Formula	Space group	System	observed	Functional	Remark	Result
BaSnO3(100)/tetragonal HfO2(001) heterojunction	-	-	-	r2SCAN+rVV10 with HSE06 band edges	-	valence-band offset (BaSnO3 minus HfO2) 0.938 eV; conduction-band offset (BaSnO3 minus HfO2) -2.78 eV
P63/mmc V2AlC(0001) on Pbcn V2C(010)	-	-	-	r2SCAN+rVV10	-	work of interfacial separation 5.20 J/m2; shortest nearest-neighbour distance across the interface 2.05 Å; Φ(V2AlC) − Φ(V2C) 1.16 eV
ordered Hg0.5Cd0.5S	Pna2_1, orthorhombic	carriers: electrons	-	hybrid DFT (HSE06)	-	HSE06 minimum same-k energy spacing from the lowest conduction band to the next near the conduction band minimum (up to 5 eV) 1.56 eV
Hg4InGa7O16	R-3m, rhombohedral	-	-	hybrid DFT (HSE06)	-	computed band-gap energy 2.1 eV
monoclinic HfZrO4(001) [ferroelectric hafnia (100)] covered by KBr(100)	-	-	-	r2SCAN+rVV10	-	work of interfacial separation 0.378 J/m2; shortest nearest-neighbour distance across the interface 2.76 Å; interfacial dipole energy -1.31 eV
BeSiN2(100) covered by Li2O(111)	-	-	-	r2SCAN+rVV10	-	work of interfacial separation 1.84 J/m2; shortest nearest-neighbour distance across the interface 1.66 Å; interfacial dipole energy -3.48 eV
V(110) on TiO2(110) (brookite structure)	-	-	-	r2SCAN+rVV10 with HSE06 band edges	-	n-type barrier height 0.256 eV
2D heterostructure WSeS/PtTeS	-	-	-	HSE06 with r2SCAN's spin-orbit shift	-	computed band gap E_g of PtTeS 1.23 eV; computed band gap E_g of WSeS 1.90 eV
Zn2Cr7SbSe2S6	P-31m, trigonal	(10-11) slab	-	DFT (r2SCAN)	-	E_surf 0.6 J/m2
LiF(100) covered by Nb6C5(021)	-	-	-	r2SCAN+rVV10	-	shortest nearest-neighbour distance across the interface 2.26 Å; interfacial dipole energy 1.30 eV
Ir(001)/Ga2O3(010) (β-gallia type) interface	-	-	Ir on Ga2O3 (β): Schottky barrier for electrons 1.29 eV (n-type, e-beam evaporated contact, ideality factor 1.45, I-V)	r2SCAN+rVV10 with HSE06 band edges	-	n-type barrier height 1.05 eV
GaAs1−xSbx (x = 0.9375)/Al0.9375Ga0.0625As0.5625Sb0.4375 heterostructure (substrate: InP(001))	-	-	-	HSE06 + SOC	-	conduction-band offset (Al0.9375Ga0.0625As0.5625Sb0.4375 minus GaAs0.0625Sb0.9375) -0.0489 eV; valence-band offset (GaAs0.0625Sb0.9375 minus Al0.9375Ga0.0625As0.5625Sb0.4375) 0.908 eV; computed band gap E_g of GaAs0.0625Sb0.9375 0.688 eV; computed band gap E_g of Al0.9375Ga0.0625As0.5625Sb0.4375 1.55 eV
KMgF3(100)/Al4C3(0001) heterojunction	-	-	-	r2SCAN+rVV10 with HSE06 band edges	-	valence-band offset (KMgF3 minus Al4C3) -5.62 eV; conduction-band offset (KMgF3 minus Al4C3) 2.03 eV
BeB12N2	C2/c	-	-	hybrid DFT (HSE06)	-	computed min. direct gap 3.32 eV
PbClF(001) covered by Au(100)	-	-	-	r2SCAN+rVV10	-	shortest nearest-neighbour distance across the interface 2.80 Å; interfacial dipole energy 0.321 eV
Hf3Ge2(111) contact on AlN(10-10)	-	-	-	r2SCAN+rVV10 with HSE06 band edges	this method failed a lab check: a barrier's change between two metals on one substrate	n-type barrier height 2.06 eV; p-type barrier height 3.58 eV
R-3m MgCN2(11-20) on R3m GeTe(11-20)	-	-	-	r2SCAN+rVV10	-	work of interfacial separation 0.553 J/m2; shortest nearest-neighbour distance across the interface 2.09 Å; interfacial dipole energy -1.12 eV
SrGa12O19	P63/mmc	-	-	DFT (r2SCAN)	-	epitaxial strain on GaN(0001) at the optimal symmetry-conserving lattice match 4.9 %; minimum matching area on GaN(0001) within 2% lattice mismatch 114 Å²; misfit strain for the best simple symmetry-preserving match to GaN(0001) 4.9 %; in-plane strain for the best simple epitaxial match to (0001)-oriented GaN 4.9 %
Cu2SiS3(010) covered by Cu2GeS3(010)	-	-	-	r2SCAN+rVV10	-	work of interfacial separation 1.28 J/m2; shortest nearest-neighbour distance across the interface 2.21 Å; interfacial dipole energy -0.0719 eV
Mg2GeO4(111)/ScAlN2(100) [wurtzite (11-20)] heterojunction	-	-	-	r2SCAN+rVV10 with HSE06 band edges	-	valence-band offset (Mg2GeO4 minus ScAlN2) -2.43 eV; conduction-band offset (Mg2GeO4 minus ScAlN2) -1.39 eV
LiCl(100)/Ca3BiN(100) heterojunction	-	-	-	r2SCAN+rVV10 with HSE06 band edges	-	valence-band offset (LiCl minus Ca3BiN) -5.13 eV; conduction-band offset (LiCl minus Ca3BiN) 2.05 eV
AlW/a-HfO2 interface	-	-	-	DFT (r2SCAN)	a learned potential made the glass	Φ_m,vac (separated metal slab) 4.27 eV; ideal work of separation with unrelaxed surfaces 2.20 J/m2
P63mc GaN(11-20) on F-43m BN(110)	-	-	-	r2SCAN+rVV10 with HSE06 band edges	-	valence-band offset (GaN minus BN) 0.738 eV; conduction-band offset (GaN minus BN) -1.85 eV
C2/c ZrMo2O8(20-1) on P-421m BaS3(101)	-	-	-	r2SCAN+rVV10 with HSE06 band edges	-	valence-band offset (ZrMo2O8 minus BaS3) -3.56 eV; conduction-band offset (ZrMo2O8 minus BaS3) -1.68 eV